Computed values

| compound | symmetry | theory | volume [Å³/atom] |
|---|---|---|---|
| C14H11CrNO2 | P-1, triclinic | r²SCAN+rVV10 | 9.5 |